Calculated properties

Crystal & Symmetry & Case & Method & Remark & Result \\
\hline
surface-bound C$_{2}$H$_{2}$ on silicon-terminated Mo$_{5}$Si$_{3}$(110) & - & - & r²SCAN+rVV10//rev-vdW-DF2 & the same calculation in rev-vdW-DF2 missed its lab check on binding energies & harmonic Gibbs free energy of adsorption at 10 Pa and 200 °C -1.64 eV; harmonic Gibbs free energy of adsorption at 10 Pa and 300 °C -1.38 eV; harmonic Gibbs free energy of adsorption at 10 Pa and 400 °C -1.11 eV \\
manganese substituted for rhodium at the coincidence interface of RhAl(110) and oxygen-terminated alpha-quartz SiO$_{2}$(0001) & - & one solute atom per 1.25 nm², matched at 10:6 surface cells, rotated by 0°, SiO2 strained by 0.9% and -1.1% & DFT (r2SCAN) & not checked against measurements; an idealized interface, with no sites tried inside the SiO2; the partner has distorted; the conductor would break within itself first; the fracture surfaces are metastable; the bare oxygen-rich face may have a lower form & ΔE$_{FS}$ of a substitutional solute, bulk RhAl site to RhAl fracture surface (negative if bound) -2.90 eV \\
initially bare CoSi2(111), ending in a Si-Co-Si trilayer, after adsorbing 3.6 H per nm² & - & reaction H(g) → H(surface), 1.10 nm² cell & r²SCAN+rVV10 & not checked against measurements & mean differential reaction energy over the range from zero to this coverage -2.99 eV \\
amorphous InGaZnO$_{4}$ generated with a cooling rate of 270 K/ps & - & Zn atom (bonded to 4 O; 3.83 Å from the defect) at interstitial H (charge -1; as H on metal; nearest metals Zn at 1.7 Å, Zn at 1.7 Å, Zn at 2.4 Å, Zn at 2.5 Å and Zn at 3.0 Å) & LAK on r²SCAN geometries & such values missed their lab check; a learned potential made the glass; usually not the lowest form at this charge & ⁶⁷Zn quadrupolar coupling constant C_Q 25.0 MHz \\
free-standing 2H-WSe$_{2}$ monolayer containing Ta_W beside V_Se & - & - & r²SCAN+rVV10 & such values missed their lab check & acceptor level (0/1−) above E$_{v}$ 0.46 eV; acceptor level (0/1−) below E$_{c}$ 1.24 eV; Fermi-level position of the 0/-1 charge-state transition, with the vacuum level as zero -4.88 eV \\
NiCp2 adsorbed on bare α-Al2O3(0001) & - & coverage 0.73 per nm², intact & RPBE-D3//r²SCAN+rVV10 & not checked against measurements; partly dissociated, with a bond stretched by over 18% & ΔE$_{ads}$ (negative means binding) -1.84 eV \\
polar Pca2₁ phase of ZrO$_{2}$ with 6.25 cat.% Mg and compensating vacancies on 3.12% of O sites & - & stress-free, one quasi-random Zr30Mg2O62 cell, single domain, axis 1 the long one and 3 along the polarization as counted from fluorite & DFT (r2SCAN) & not checked against measurements & e33 piezoelectric coefficient -0.66 C/m2; e31 piezoelectric coefficient -0.60 C/m2; e32 piezoelectric coefficient -1.42 C/m2; e15 piezoelectric coefficient -0.03 C/m2; e24 piezoelectric coefficient 0.84 C/m2 \\
adsorbed Ta(NH)Cl$_{3}$ species on the N-terminated (10-11) facet of ε-phase TaN & - & - & rev-vdW-DF2 & some starts fell apart, so it may be short-lived & nearest surface N distance from adsorbate Ta 2.23 angstrom; shortest Ta(adsorbate)–Ta(surface) bond length 2.89 angstrom; nearest surface Ta distance from adsorbate Cl 2.47 angstrom; nearest surface Ta distance from adsorbate N 2.12 angstrom; longest intra-adsorbate Ta-Cl bond length 2.48 angstrom; intramolecular Ta–N bond length of the adsorbed species 2.06 angstrom \\
clean Ir(111) & - & surface Ir atom (bonded to 9 Ir, and to C of the adsorbate; 0.1 Å above the adsorbate-free surface's top heavy atom) beside the adsorbed product of the step SiMe3* → SiMe2* + Me* (earlier: SiMe3(NMe2) dissociates at its bond to NMe2), coverage 0.98 per nm² & RPBE ΔSCF on r²SCAN+rVV10 geometries & its lab check passed, but had no case like this; the product may have lower forms & Ir 4f7/2 core-level binding energy relative to E$_{F}$ (calibrated against one experimental peak) 60.52 eV; binding energy offset of the iridium 4f7/2 photoemission peak from the substrate's own peak -0.29 eV \\
N_O in the Pt(111)–m-HfO$_{2}$(010)–Pt(111) capacitor stack & - & 9.7 Å from the electrode's outer plane at interface 1, in the monoclinic HfO2, at a site bonded to 3 Hf, 9.4×10¹³ per cm² & hybrid DFT (HSE06) & one site in one model; includes a false magnetism of the electrode & charge state q(E$_{F}$ = E$_{F}$,electrode) -1 e; ΔN$_{Bader}$ of the electrode due to the defect (positive for electrons gained) -0.39; shortest bond distance from the N atom, to a neighboring Hf 1.99 angstrom; Bader charge of the N atom -1.71 e \\
aqueous oxidation of the Si-H bond of Si(SiH3)3-H (a cluster model of silicon) by peracetic acid with HF & - & 3 further explicit waters, etchant at 1 mol/L, its parts already together, one-step oxidation & LC-ωPBE-D3(BJ)/SMD//B3LYP-D4 & this method missed its lab check & relative Gibbs energy of the pre-reactive complex (25 °C, separated reactants as zero) 17.7 kJ mol⁻¹; ΔG(separated reactants → TS) at 25 °C with Si–O/H–O forming, Si–H/O–O breaking and 4 H transferring 157.0 kJ mol⁻¹; ΔG of the product complex vs. separated reactants (25 °C) -381.5 kJ mol⁻¹ \\
CsCl-type CaTl & - & - & PBEsol + Boltzmann transport with electron-phonon scattering & the same calculation in r2SCAN missed its lab check & resistivity due to electron-phonon scattering at 295 K 14.8 μΩ·cm; electron mean free path λ at 295 K, from the ρλ product and the phonon-limited resistivity 7.85 nm \\
transition state of the gas-phase reaction HfCpCl3 + SiH3NHSiH3 → Hf(N(SiH3)2)CpCl2 + HCl & - & singlet path; second reactant: a molecular model of an imide bridge; surface modeled: silicon nitride & ωB97X-D3(BJ) & - & imaginary-mode wavenumber (magnitude) 152 cm-1; length of the extra hafnium-silicon bond connecting the two reaction partners 3.11 angstrom; Hf–Si Mayer BO (additional inter-reactant bond) 0.12; sum of Hirshfeld charges on the atoms of the first reactant 0.08 e \\
clean Cu(111) & - & bis(cyclopentadienyl)ruthenium adsorbed on a full inhibitor layer of butanethiol (bound by BuSH → C4H9S* + ½ H2; 6.1 per nm²), less one molecule per cell,, 1.48 nm² cell & r²SCAN+rVV10 & - & d$_{min}$(H_molecule–S_inhibitor) 2.55 angstrom; Ru height of the precursor above the pristine layer's top heavy atom -2.2 angstrom; total Bader charge of the adsorbed molecule -0.04 e \\
Ti(NH2)Cp adsorbed on N/Ti-terminated TiN(100) & - & - & RPBE//rev-vdW-DF2 & the same calculation in rev-vdW-DF2 missed its lab check & ΔE$_{f}$ [Ti(s), CH$_{4}$(g), NH$_{3}$(g), H$_{2}$(g) reference] 5.17 eV \\
gas-phase reaction HfCl3(OEt) → HfCl3(OH) + C2H4 & - & - & ωB97M-V//PBE0-D3(BJ) & not checked against measurements & enthalpy of activation at 298 K (one step) 257.7 kJ mol⁻¹; Gibbs activation energy of the one-step reaction at 298 K and 1 bar 256 kJ mol⁻¹; Gibbs activation energy of the one-step reaction at 500 K and 1 bar 255 kJ mol⁻¹; Gibbs activation energy of the one-step reaction at 700 K and 1 bar 253 kJ mol⁻¹ \\
amorphous 5:1:6 indium-gallium-zinc oxide & - & O atom (bonded to 4 In at 2.06 to 2.29 Å), defect-free, quenched sample 1 & r²SCAN with semicore states & such values missed their lab check; a learned potential made the glass & ¹⁷O quadrupolar coupling constant C_Q 2.66 MHz \\
two-atom system of uncharged B and Lu in free space & - & lowest electronic state found, relative to the separate atoms & scalar-relativistic Hartree-Fock & not checked against measurements & E$_{int}$ at R = 1.6 Å 3.531 eV; E$_{int}$ at R = 1.8 Å 0.494 eV; E$_{int}$ at R = 2 Å -1.011 eV \\
bare W(110) & - & ordered monolayer of the thiol C10H5F17S (R-SH → RS* + ½ H2, R = 1H,1H,2H,2H-perfluorodecyl), 2.83 molecules per nm², 1 per cell & r²SCAN+rVV10 on rev-vdW-DF2 geometries & not checked against measurements & energy change per molecule on reaction of the gas with the uncoated surface (negative if energy is released) -3.37 eV; bare-substrate work function 5.03 eV \\
perovskite-type SrTiO$_{3}$ co-doped on the Sr sublattice with 1 La and 1 Li per 8 formula units & - & lowest arrangement found, stress-free, space group Amm2, pseudocubic axes a ≤ b ≤ c & DFT (LDA) & not checked against measurements; omits the quantum motion that keeps real SrTiO3 non-polar; includes local shifts around the defects & mean Ti polar displacement ⟨u$_{a}$⟩ 0.000 angstrom; b component of the average Ti polar displacement 0.082 angstrom; mean polar displacement Δ_Ti along c 0.082 angstrom \\
bond scission of adsorbed CH$_{3}$C(CH$_{2}$)CH$_{3}$ that gives CH$_{3}$C(CH)CH$_{3}$* and H* on ruthenium (0001) & - & - & optB88-vdW//rev-vdW-DF2 & the same calculation in rev-vdW-DF2 missed its lab check & activation energy (E$_{a}$) relative to the adsorbed reactant state 0.30 eV; energy of the activated complex relative to the reactant in the gas phase -1.05 eV \\
nitrided SiO2 on Si(001) & - & Si atom (bonded to 1 O at 1.68 Å and 2 Si at 2.40 Å; 2.5 Å from the defect's centre; 1.3 Å into the Si from the interface) at a regular Si-Si bond with added H (charge -1; 1.2 Å into the Si from the interface) in a stack & HSE06 ΔSCF & atoms' shifts narrowly missed their lab check; one small model of the interface; atoms move off their sites; the frozen core made Si's shifts 12% too large in test molecules & Si 2p CLS vs. the average BE inside defect-free Si -0.04 eV \\
CuAl & C2/m, monoclinic & (110) face, outer planes as cut: Cu/Al/Cu/Al at depths of 0.0/0.2/0.6/1.0 Å, axes: 12.1 × 4.1 × 6.9 Å & rev-vdW-DF2 & not checked against measurements & specific surface energy (at mid-range chemical potentials) 1.64 J m-2; specific surface energy (Al-poor limit) 1.66 J m-2; specific surface energy (Al-rich limit) 1.62 J m-2 \\
zinc-blende gallium(III) antimonide & F-43m, cubic & indium incorporated on the gallium sublattice (InGa), neutral, 1e20 defects/cm³ & r²SCAN + T-matrix and Boltzmann transport & this method missed its lab check & avg. phonon-defect relaxation rate 1/τ$_{def}$ (f = 0.5 THz) 0.017 ns⁻¹; avg. phonon-defect relaxation rate 1/τ$_{def}$ (f = 1 THz) 0.73 ns⁻¹; avg. phonon-defect relaxation rate 1/τ$_{def}$ (f = 1.5 THz) 37 ns⁻¹; avg. phonon-defect relaxation rate 1/τ$_{def}$ (f = 2 THz) 19 ns⁻¹; avg. phonon-defect relaxation rate 1/τ$_{def}$ (f = 3 THz) 0.68 ns⁻¹ \\
bulk solid phase of ZrF$_{4}$ & C2/c & etch reaction ZrF4(s) + 2 Hacac(g) → ZrF2(acac)2(g) + 2 HF(g) & RPBE//r²SCAN+rVV10 & only r2SCAN+rVV10 has a lab check's verdict & overall reaction energy per atom removed 0.68 eV \\
amorphous 1:2:1 indium-gallium-zinc oxide & - & O atom (bonded to 1 In and 2 Ga; 2.83 Å from the defect) at an O vacancy holding one H (charge +1; as H on metal; the missing O was bonded to 1 In, 2 Ga and 1 Zn; nearest metals Ga at 1.8 Å, In at 2.0 Å, Ga at 2.5 Å, Zn at 2.6 Å and Ga at 3.7 Å) & HSE06 on r²SCAN geometries & such values missed their lab check; a learned potential made the glass & ¹⁷O quadrupolar coupling constant C_Q 5.23 MHz \\
CF$_{3}$COOH on 1 ML OH-capped 4H-SiC(0001) (one OH atop each top Si) & - & coverage 1.02 per nm², intact & ωB97M-V//r²SCAN+rVV10 & not checked against measurements; an idealized termination & ΔE$_{ads}$ (negative means binding) -0.67 eV \\
amorphous HfO$_{2}$ with 6.7 OH/nm² & - & reaction O-[C3H9Si]* + HfCp(NMe2)3 → O-Hf(C5H5)(NMe2)2* + [C3H9Si]NMe2 (HfCp(NMe2)3 = (cyclopentadienyl)tris(dimethylamido)hafnium) at a full inhibitor layer of (dimethylamino)trimethylsilane (bound by SiMe3(NMe2) + H* → SiC3H9* + C2H7N; 2.5 per nm²), less one molecule per cell,, 1.19 nm² cell, gas at 10 Pa & transition-state theory on rev-vdW-DF2//r²SCAN+rVV10 & not checked against measurements; from a constrained structure, not a true saddle; one patch of a glass that a learned potential made; other bonds change too; the true top may be higher; with estimated vibrations & log10(r$_{net}$ / s⁻¹) per site at 150 °C, competing reactions neglected -19.2; log10(r$_{net}$ / s⁻¹) per site at 250 °C, competing reactions neglected -16.5; log10(r$_{net}$ / s⁻¹) per site at 350 °C, competing reactions neglected -14.6 \\
the first intermediate in the aqueous cleavage of the Y-O bond of Y(OH)2(H2O)-OSi(OH)3 (a cluster model of a silicate of Y) by H3PO4 & - & 3 further explicit waters, etchant at 1 mol/L, a path on which the metal first binds the new group; at this point: with the bond whole and a new group other than water on the metal & ωB97M-V/SMD//B3LYP-D4 & - & Wiberg index of the scissile Y–O bond to the leaving group 0.64; IAO charge on the central Y atom 1.51 e; q$_{IAO}$(leaving O) -1.00 e \\
SiGe (F-43m) with Sb on 6.25% of the Ge sites (1.5×10²¹ cm⁻³) & - & ordered alloy, periodic array of neutral dopants, at the undoped r2SCAN lattice, no spin-orbit coupling & TASK on r²SCAN geometries & not checked against measurements; the sampled k-points may miss some valleys & Fermi level position above the CBM 0.374 eV \\
surface reaction Al(CH$_{3}$)$_{2}$* + TiCl$_{4}$* ⟶ Al(CH$_{3}$)$_{2}$Cl* + TiCl$_{3}$* on the Al-terminated Al$_{3}$Ti(110) slab & - & - & harmonic transition-state theory on optB88-vdW//rev-vdW-DF2 & the same calculation in rev-vdW-DF2 missed its lab check on barriers; further bonds break past the saddle & log10 of the forward rate coefficient in s⁻¹ per surface site at 200 °C, for unit coverages of the reactants 7.3; log10 of the forward rate coefficient in s⁻¹ per surface site at 300 °C, for unit coverages of the reactants 8.2; log10 of the forward rate coefficient in s⁻¹ per surface site at 400 °C, for unit coverages of the reactants 8.9 \\
hydrolysis of the Si–O bond in SiH$_{2}$(OH)–OSiH$_{3}$ (hydrogen silsesquioxane cluster model) in water & - & 3 further explicit waters, in pure water, associative path & ωB97M-V/C-PCM//B3LYP-D4 & this method missed its lab check; in ωB97M-V/SMD it lies below a neighboring minimum, so is no barrier from that side & Gibbs activation energy ΔG‡ of TS1 measured from the separate reactants (2 H transfers with formation of the Si-O bond, 25 °C) 84.6 kJ mol⁻¹; free energy of the second transition state (Si–O bond breaking and hydrogen transfer) with respect to the isolated reactants at 25 °C 81.5 kJ mol⁻¹ \\